According to r²SCAN+rVV10, Ge34Sb13S30Te23 glass (remark: a learned potential made the glass) has a harmonic specific heat at 100 K of 0.213 J/(g K), a harmonic specific heat at 150 K of 0.255 J/(g K), a harmonic specific heat at 200 K of 0.276 J/(g K), a harmonic specific heat at 250 K of 0.288 J/(g K), a harmonic specific heat at 300 K of 0.295 J/(g K) and a harmonic specific heat at 400 K of 0.303 J/(g K).
According to r²SCAN+rVV10, 52.7B2O3-32.1MgO-15.3SiO2 glass (mol%) (remark: a learned potential made the glass) has a harmonic specific heat at 100 K of 0.316 J/(g K), a harmonic specific heat at 150 K of 0.484 J/(g K), a harmonic specific heat at 200 K of 0.632 J/(g K), a harmonic specific heat at 250 K of 0.760 J/(g K), a harmonic specific heat at 300 K of 0.870 J/(g K) and a harmonic specific heat at 400 K of 1.05 J/(g K).
At the DFT (r2SCAN) level, Ca70La30 glass (remark: a learned potential made the glass; some cells are partly ordered) shows a harmonic specific heat at 100 K of 0.299 J/(g K), a harmonic specific heat at 150 K of 0.329 J/(g K), a harmonic specific heat at 200 K of 0.341 J/(g K), a harmonic specific heat at 250 K of 0.347 J/(g K), a harmonic specific heat at 300 K of 0.350 J/(g K) and a harmonic specific heat at 400 K of 0.353 J/(g K).
At the r²SCAN+rVV10 level, 75.3HfO2-17.6Lu2O3-7.1TiO2 glass (mol%) (remark: a learned potential made the glass) shows a harmonic specific heat at 500 K of 0.321 J/(g K) and a harmonic specific heat at 600 K of 0.331 J/(g K).
At the DFT (r2SCAN) level, Ta74Si26 glass (remark: a learned potential made the glass) shows a harmonic specific heat at 500 K of 0.171 J/(g K) and a harmonic specific heat at 600 K of 0.173 J/(g K).
At the r²SCAN+rVV10 level, 49.3Al2O3-50.7ZrO2 glass (mol%) (remark: a learned potential made the glass) shows a harmonic specific heat at 100 K of 0.192 J/(g K), a harmonic specific heat at 150 K of 0.326 J/(g K), a harmonic specific heat at 200 K of 0.441 J/(g K), a harmonic specific heat at 250 K of 0.533 J/(g K), a harmonic specific heat at 300 K of 0.603 J/(g K) and a harmonic specific heat at 400 K of 0.698 J/(g K).
According to r²SCAN+rVV10, amorphous Si72Y28 oxynitride with 60% N (remark: a learned potential made the glass) has a harmonic specific heat at 100 K of 0.191 J/(g K), a harmonic specific heat at 150 K of 0.310 J/(g K), a harmonic specific heat at 200 K of 0.412 J/(g K), a harmonic specific heat at 250 K of 0.497 J/(g K), a harmonic specific heat at 300 K of 0.568 J/(g K) and a harmonic specific heat at 400 K of 0.671 J/(g K).
According to r²SCAN+rVV10, amorphous Si73H27 at 2.068 g/cm³ (remark: a learned potential made the glass) has a harmonic specific heat at 500 K of 0.983 J/(g K) and a harmonic specific heat at 600 K of 1.02 J/(g K).
At the DFT (r2SCAN) level, amorphous W50B40Ta10 (remark: a learned potential made the glass) shows a harmonic specific heat at 100 K of 0.0969 J/(g K), a harmonic specific heat at 150 K of 0.126 J/(g K), a harmonic specific heat at 200 K of 0.147 J/(g K), a harmonic specific heat at 250 K of 0.162 J/(g K), a harmonic specific heat at 300 K of 0.174 J/(g K) and a harmonic specific heat at 400 K of 0.189 J/(g K).
According to r²SCAN+rVV10, As16Se48S26Te10 glass (remark: a learned potential made the glass) has a harmonic specific heat at 100 K of 0.237 J/(g K), a harmonic specific heat at 150 K of 0.283 J/(g K), a harmonic specific heat at 200 K of 0.307 J/(g K), a harmonic specific heat at 250 K of 0.321 J/(g K), a harmonic specific heat at 300 K of 0.329 J/(g K) and a harmonic specific heat at 400 K of 0.338 J/(g K).
According to r²SCAN+rVV10, 52.4SiO2-19Ta2O5-28.6ZrO2 glass (mol%) (remark: a learned potential made the glass) has a harmonic specific heat at 500 K of 0.523 J/(g K) and a harmonic specific heat at 600 K of 0.548 J/(g K).
At the r²SCAN+rVV10 level, amorphous In6Ge5Se89 (remark: a learned potential made the glass) shows a harmonic specific heat at 100 K of 0.224 J/(g K), a harmonic specific heat at 150 K of 0.262 J/(g K), a harmonic specific heat at 200 K of 0.280 J/(g K), a harmonic specific heat at 250 K of 0.289 J/(g K), a harmonic specific heat at 300 K of 0.295 J/(g K) and a harmonic specific heat at 400 K of 0.301 J/(g K).